First-principles data

derived from G₀W₀@HSE06 predicts that potassium mercury zinc hydride (K<sub>2</sub>HgZnH<sub>4</sub>) (I-42m) has a G0W0 correction to the HSE06 band gap of 1.34 eV. r²SCAN gives a (100) slab of Co<sub>2</sub>TiIn intermetallic (Fm-3m) an electron work function of 4.20 eV. HSE gives barium indium oxide (Ba<sub>8</sub>In<sub>6</sub>O<sub>17</sub>) (C2/m) a theoretical bandgap of 1.67 eV. r2SCAN+rVV10 predicts that GaSbO4 (I41md) has an average volume per atom of 10.7 Å^3/atom. r²SCAN gives a (11-20) slab of CoCuGa<sub>3</sub> intermetallic (P3m1) (spin-restricted) an electron work function of 4.77 eV. r2SCAN+rVV10 predicts that GeSb<sub>2</sub>Se<sub>5</sub> (P2<sub>1</sub>/m) (spin-restricted) has a mass per unit volume of 5.21 g/cc and a cohesive energy of the solid of 3.18 eV/atom. r2SCAN+rVV10 predicts that indium aluminum selenide (InAlSe<sub>2</sub>) (I4/mcm) has a mass per unit volume of 4.91 g/cc, a decomposition energy (negative if stable) of 50 meV atom⁻¹ and a cohesive energy of the solid of 3.73 eV/atom. r²SCAN predicts that Zr3Cu5 (P21) (remark: the magnetic order is undecided) has a maximum magnetic moment on an individual atom of 0.11 μB and a Fermi-level spin polarization magnitude of 1 %.